crystal; symmetry; system; method; remark; surface energy [J m-2]
Li₂TiN₂(101); I4₁/acd, no. 142; -; r²SCAN; -; 1.10
KLa₃S₂F₆(112); P4mm, no. 99; -; r²SCAN; -; 0.60
Nb₃GaSi₅(103); Cmcm, no. 63; -; r²SCAN; -; 1.47
NaGa₃Ge(101); P4/mmm, no. 123; -; r²SCAN; -; 0.49
Sc₂B₃C(213̄1); P6/mmm, no. 191; -; GGA-PBEsol; -; 2.84
CaYSi₂Te₆(112̄6); P312, no. 149; -; r²SCAN+rVV10; -; 0.26
ScAlO₃ perovskite(112); Pnma, no. 62; -; r²SCAN; -; 1.67
Ca₃Pt₂(100); P4/mbm, no. 127; -; r²SCAN; -; 0.87
Ca₂VWO₆(011); P2₁/c, no. 14; -; r²SCAN+U; -; 1.47
MoZn₄In₈Sn₃P₁₆(112); P4̄m2, no. 115; -; r²SCAN; -; 0.77
BaLuYSn₂Se(111); Amm2, no. 38; -; r²SCAN+rVV10; -; 0.71
(CO2)(SO2F2); Cmm2; (203) surface; r²SCAN+rVV10; -; 0.13
alpha-AlF₃(101̄0); R3̄c, no. 167; -; r²SCAN; -; 1.10
MgMo₃N₄(101̄1); P6₃mc, no. 186; -; GGA-PBEsol; -; 2.17
NbW₂B(170); Cmcm, no. 63; -; GGA-PBEsol; -; 3.55
Ba3Ta6Si4O26; P-62m; (0001) surface; r²SCAN; -; 0.93
BiSc₃S₆(110); Ia3̄, no. 206; -; r²SCAN; -; 0.56
ordered K₀.₅Na₀.₅LaVO₄(110); P2₁/m, no. 11; -; r²SCAN; perhaps lowered by a distortion; 0.76
Mg2MnN2; C2/m; (20-1) surface; r²SCAN+rVV10; -; 1.34
BeAl₂SiO₆(001); Pmna, no. 53; -; r²SCAN; may be polar; 2.28
RbNb₃Mo₂O₁₄(501); Imm2, no. 44; -; r²SCAN; may be polar; 0.78
Ag₃Au₂Zn₂(101̄7); R3̄m, no. 166; -; r²SCAN; -; 0.83
Pd₂Cu₁₀AgAu₁₁(102); P4mm, no. 99; -; r²SCAN; -; 1.16
NaIn2SbN4; Pmn21; (210) surface; r²SCAN+rVV10; may be polar; 1.30